According to DFT-r2SCAN, Ti5Sn in Cmcm has a site magnetic moment (max.) of 0.93 μ_B, a saturation magnetisation μ_0M_s of 0.00 T and an unsigned degree of spin polarisation at EF of 21 %.

According to DFT-r2SCAN, Fe6AlGe in P4/mmm has a site magnetic moment (max.) of 2.65 μ_B, a saturation magnetisation μ_0M_s of 1.77 T, an unsigned degree of spin polarisation at EF of 26 % and an energy of the lowest non-ferromagnetic order relative to the ferromagnetic state of 114 meV per magnetic atom.

At the r2SCAN+U level, MgNi2F6 in P-31m (remark: the magnetic order is undecided) shows a site magnetic moment (max.) of 1.75 μ_B, a saturation magnetisation μ_0M_s of 0.00 T and an energy of the lowest non-ferromagnetic order relative to the ferromagnetic state of 0.0 meV per magnetic atom.

According to DFT-r2SCAN, NiAs-type FeSb in P63/mmc has a site magnetic moment (max.) of 2.51 μ_B, a saturation magnetisation μ_0M_s of 0.00 T, an unsigned degree of spin polarisation at EF of 0.00 % and an energy of the lowest non-ferromagnetic order relative to the ferromagnetic state of -65 meV per magnetic atom.